Calculations on Sn<sub>3</sub>Si<sub>2</sub>GeC<sub>6</sub> (#8) with PBEsol (remark: doubtful: it includes the strain energy of another functional's geometry) yield an energy of mixing from SnSiC2 and SnGeC2 in the R3m structure of -3.222 meV/atom.

Calculations on Sn3SiGe2C6 (Cm) with PBEsol (remark: doubtful: it includes the strain energy of another functional's geometry) yield an energy of mixing from SnSiC2 and SnGeC2 in the R3m structure of -3.103 meV/atom.